Simulation summary

Q: What does r²SCAN give for Pt$_8$SnGe [C2/m, #12]?
A: The average nearest-neighbor distance at the 11-coordinate Pt site is 2.838 Å.